| crystal | symmetry | case | method | remark | result |
|---|---|---|---|---|---|
| In-doped monoclinic Hf0.5Zr0.5O2 (P21/c) with In on 12.5% of cation sites and charge-compensating vacancies on 3.12% of O sites | - | stress-free, Hf14Zr14In4O62 SQS supercell, one configuration | r²SCAN+rVV10 | - | density (ρ) 7.754 g/cc; effective polar optical phonon frequency 342 cm⁻¹ |
| Ca-doped monoclinic HfO2 (P21/c) with Ca on 3.12% of cation sites and charge-compensating vacancies on 1.56% of O sites | - | -3% biaxial strain relative to the polar phase's (001) plane, lowest-energy orientation for this phase, one Hf31CaO63 SQS cell | r²SCAN+rVV10 | - | density (ρ) 10.340 g/cc; effective polar optical phonon frequency 367 cm⁻¹ |
| orthorhombic NiSi | Pnma | random distribution of silicon vacancies, concentration 12% on the silicon sublattice, 6.2 per 100 sites overall | GGA-PBEsol | many defects may have changed form on relaxing; a cell changed shape, which a film might not allow | D_calc 6.11 g/cc; (V − V_perfect)/V_perfect at equal number of lattice sites (uncertainty ≥ 0.5 pp) -4.4 % |
| monoclinic Hf0.5Zr0.5O2 (P21/c) alloyed with Ce at 6.25% of the metal sites | - | 0% biaxial strain relative to the polar phase's (001) plane, lowest-energy orientation for this phase, one Hf15Zr15Ce2O64 SQS cell | r²SCAN+rVV10 | - | density (ρ) 7.959 g/cc; effective polar optical phonon frequency 341 cm⁻¹ |
| solid Pd(C8H11O2)2 (C8H11O2 has SMILES CC(=O)C1=C([O-])CCCC1) | - | molecular crystal, space group Pbca, Z = 4 | rev-vdW-DF2 | - | D_calc 1.743 g/cc; minimum cell length 6.611 Å; second-largest lattice constant 14.007 Å; lattice constant along the longest cell axis 15.833 Å |
| (Al, P)-codoped t-HfO2 (P42/nmc) with dopants on 6.25% and 6.25% of cation sites, respectively | - | stress-free, Hf28Al2P2O64 SQS supercell, one configuration | r²SCAN+rVV10 | the tetragonal cell is distorted, and is tetragonal only on average | density (ρ) 9.720 g/cc; effective polar optical phonon frequency 266 cm⁻¹ |
| amorphous Ru72B28 | - | without spin | PBEsol on rescaled r²SCAN cells | not checked against measurements; a learned potential made the glass | mass per unit volume 10.87 g/cc |
| m-phase ZrO2 (P21/c), uncompensated V_O site fraction 3.12% | - | pseudomorphic to the polar phase's (001) plane biaxially strained by +2%, adopting its own minimum-energy orientation, Zr32O62 cell | r²SCAN+rVV10 | - | density (ρ) 5.760 g/cc; effective polar optical phonon frequency 355 cm⁻¹ |
| solid In(C14H26N3)(Me)2 (C14H26N3 has SMILES CC(C)(C)NCc1ccc(CNC(C)(C)C)[n-]1) | - | hypothetical P-1 molecular crystal with 2 formula units in the primitive cell, packing taken from the Al analog | rev-vdW-DF2 | the real compound may be bridged, and far less volatile | D_calc 1.392 g/cc |
| In-substituted wurtzite Ga0.75Sc0.25N (8.33% cation-site substitution) | - | stress-free, Ga32Sc12In4N48 SQS supercell, one configuration | r²SCAN+rVV10 | - | density (ρ) 5.481 g/cc; effective polar-mode frequency perpendicular to the c-axis 533 cm⁻¹; effective frequency of polar phonons polarised along c 474 cm⁻¹ |
| (Gd, Ta)-codoped t-ZrO2 (P42/nmc) with dopants on 3.12% and 3.12% of cation sites, respectively | - | stress-free, Zr30GdTaO64 SQS supercell, one configuration | r²SCAN+rVV10 | - | density (ρ) 6.304 g/cc; effective polar optical phonon frequency 190 cm⁻¹ |
| tetragonal W2N | I41/amd | random distribution of nitrogen vacancies, concentration 19% on the nitrogen sublattice, 6.2 per 100 sites overall | GGA-PBEsol | - | D_calc 18.0 g/cc; (V − V_perfect)/V_perfect at equal number of lattice sites (uncertainty ≥ 0.5 pp) -2.0 % |
| Y-doped monoclinic ZrO2 (P21/c) with Y on 6.25% of cation sites and charge-compensating vacancies on 1.56% of O sites | - | 0% biaxial strain relative to the polar phase's (001) plane, lowest-energy orientation for this phase, one Zr30Y2O63 SQS cell | r²SCAN+rVV10 | - | density (ρ) 5.783 g/cc; effective polar optical phonon frequency 348 cm⁻¹ |
| B-substituted wurtzite Al0.75Sc0.25N (8.33% cation-site substitution) | - | (0001) growth plane, 0% biaxial strain, disorder represented by a single quasi-random Al32Sc12B4N48 supercell | r²SCAN+rVV10 | - | density (ρ) 3.322 g/cc; effective polar-mode frequency perpendicular to the c-axis 605 cm⁻¹; effective frequency of polar phonons polarised along c 534 cm⁻¹ |
| tetragonal (P42/nmc) HfO2 | - | clamped to the polar phase's (011) plane at +3% biaxial strain, in its own lowest orientation | r²SCAN+rVV10 | the tetragonal cell is distorted, and is tetragonal only on average | density (ρ) 10.256 g/cc; effective polar optical phonon frequency 271 cm⁻¹ |
| cerium-doped Hf0.5Zr0.5O2 in the polar Pca2_1 phase, Ce on 12.5% of cation sites | - | stress-free, Hf14Zr14Ce4O64 SQS supercell, one configuration | r²SCAN+rVV10 | - | density (ρ) 8.064 g/cc; effective polar optical phonon frequency 292 cm⁻¹ |